First-principles data

Ag<sub>2</sub>TeI<sub>6</sub> (P-31m, no. 162) was studied in HSE06+D3 (remark: without LO-TO splitting), where its ω<sub>max</sub>(Γ) equals 158 cm^-1.
Si<sub>3</sub>C (P-3m1, no. 164) (+3% uniaxial strain along [11-20]) was studied in GFN1-xTB (tight binding) (remark: without LO-TO splitting), where its ω<sub>max</sub>(Γ) equals 657 cm^-1.
TlCdAs<sub>3</sub>O<sub>6</sub> (R3, no. 146) was studied in DFT-PBEsol (remark: without LO-TO splitting), where its ω<sub>max</sub>(Γ) equals 781 cm^-1.
Al<sub>3</sub>Fe<sub>4</sub>Ge (P4/mmm, no. 123) was studied in hybrid DFT (HSE06) (remark: doubtful: it relaxed to a cell whose proportions differ from the given one's by over 8%; without LO-TO splitting), where its ω<sub>max</sub>(Γ) equals 381 cm^-1.
Ge2CN4 (Aea2) was studied in DFT (r2SCAN) (remark: without LO-TO splitting), where its ω<sub>max</sub>(Γ) equals 2258 cm^-1.
Within MACE-MPA-0 (machine-learned potential), LiCa2PO (P4/mmm) (remark: without LO-TO splitting) is found to have an ω<sub>max</sub>(Γ) of 524 cm^-1.
Within DFT-PBEsol, AlGa<sub>7</sub>N<sub>5</sub>As<sub>3</sub> (P3m1, no. 156) (-3% biaxial strain in the (0001) plane) (remark: without LO-TO splitting) is found to have an ω<sub>max</sub>(Γ) of 616 cm^-1.
Al<sub>5</sub>Cu (P-3m1, no. 164) was studied in DFT-PBEsol (remark: without LO-TO splitting), where its ω<sub>max</sub>(Γ) equals 320 cm^-1.